Computed values

1. CaMgAl (space group Imma): DFT (r2SCAN) stiffness coefficient c44 33.6 GPa, stiffness coefficient c55 39.6 GPa, stiffness coefficient c66 26.3 GPa
2. CsSrMn2Cl8 (space group P-3): r2SCAN+U+rVV10 average atomic basin volume of cesium from Bader analysis 38.3 Å³, average atomic basin volume of strontium from Bader analysis 18.8 Å³, average atomic basin volume of manganese from Bader analysis 13.0 Å³, average atomic basin volume of chlorine from Bader analysis 33.9 Å³
3. Fr2PuO4 (space group I4/mmm): hybrid DFT (HSE06) theoretical band gap Eg 2.3 eV
4. CsTl2Sc3F12 (space group R-3m): DFT (r2SCAN) Vzz at the Cs nucleus 4.52 ×10²¹ V/m², cesium electric field gradient (EFG) asymmetry parameter 0.00, unsigned quadrupole coupling constant (QCC) of Cs 0.375 MHz, highest nuclear quadrupole resonance frequency of cesium 0.080 MHz, Vzz at the Tl nucleus -15.6 ×10²¹ V/m², thallium electric field gradient (EFG) asymmetry parameter 0.00
5. CaZnGa (space group P63/mmc): DFT (r2SCAN) Zn 3d PDOS per atom integrated over occupied states 10, Zn 3d-band center vs. EF (occupied states) -7.32 eV, Ga 4s PDOS per atom integrated over occupied states 1.6, Ga 4s-band center vs. EF (occupied states) -6.21 eV, Ga 4p PDOS per atom integrated over occupied states 3.4, Ga 4p-band center vs. EF (occupied states) -1.82 eV
6. Sc3Bi2Se (space group C2/m): r2SCAN+rVV10 stiffness coefficient c46 18.3 GPa
7. ordered Sn0.75Ge0.25Se (space group Pm): r2SCAN+rVV10 modulus of elasticity in shear 19.9 GPa, Young's modulus E 48.9 GPa, Poisson ratio 0.23, density ρ 5.88 g/cc, B 28.3 GPa, universal anisotropy index A^U 1.6
8. Sr4BiSbO (space group I4mm): r2SCAN+rVV10 effective mass of electrons 0.26 m₀
9. BaIn6Sn2 (space group P4/mmm): DFT (r2SCAN) Sn 5s PDOS per atom integrated over occupied states 1.5, Sn 5s-band center vs. EF (occupied states) -7.08 eV, Sn 5p PDOS per atom integrated over occupied states 3.0, Sn 5p-band center vs. EF (occupied states) -2.53 eV
10. MgHfIn (space group P63/mmc): DFT (r2SCAN) N(EF) with SOC 0.30 per eV per atom
11. RbKHfO3 (space group C2/c): DFT (r2SCAN) ΔE(VB1–VB2) 0.03 eV
12. Te2Se (space group P-3m1): r2SCAN+rVV10 N(EF) with SOC 0.33 per eV per atom